DFT results

compound	space group	system	method	remark	result	measured
GaInS2	R3m	-	HSE06	-	cell volume per atom 22 Å^3/atom	-
4H-germanium	-	started as P63/mmc	PBEsol	without LO-TO splitting	highest Γ-point phonon frequency 284 1/cm	Ge (diamond type, Fd-3m): highest zone-centre phonon = 301 cm⁻¹ (Raman scattering)
AlInS4Zn	I-4, no. 82	+3% biaxial strain in the (100) plane	PBEsol	-	static dielectric constant 9	-
Hf2N3Y	P-3m1, no. 164	+2% uniaxial strain along [0001]	PBEsol	-	calculated Eg 0.0 eV	-
CuPdPtTa	I-4m2, no. 119	-	PBEsol	-	orientationally averaged ρλ figure of merit 10.70 10⁻¹⁶ Ω m²; in-plane ρλ product 8.157 10⁻¹⁶ Ω m²; ρ0 × λ (∥ c) 28.38 10⁻¹⁶ Ω m²; νH 0.374; longitudinal sound speed in the polycrystalline material 4.585 km/s; polycrystalline shear wave velocity 2.054 km/s	-
HfN4Y3	Cmmm, no. 65	-	r2SCAN	-	heat of formation -2.0 eV per atom	-
NiAs-type magnesium telluride	P6_3/mmc, no. 194	+1.5% biaxial strain in the (0001) plane	r2SCAN	-	static dielectric constant 20	unstrained MgTe (β, wurtzite, P63mc): static permittivity = 6.1
TaAs (tantalum arsenide)	I4_1md, no. 109	+4.5% shear strain between [001] and [110]	HSE06	-	elastic strain energy 9.788 meV/atom; shear stress 4.363 GPa	-